compound  space group  case  method  theoretical band gap [eV]
Ag3CuTi2  P-6m2  +0.75% isotropic strain within the (11-20) plane  HSE06 hybrid DFT  0.0
ZnRh2Mg  Fm-3m  -  vdW-DF-C09  0.0
LuTeCl  P4/nmm  in the unit cell of CeTeCl  HSE03  1.4
AgBa2O2I  R-3m  -  DSH  4.9
Ga2Zr6P  P-62m  -  HSE06 hybrid DFT  0.0
InAl2P2Sb  Cm  +1.2% uniaxial strain along [100]  HSE06 hybrid DFT  1.7
Cu2ZnSnS4  P-42m  -  r2SCAN meta-GGA  0.2
Sc2N  R-3m  -  r2SCAN+SOC  0.0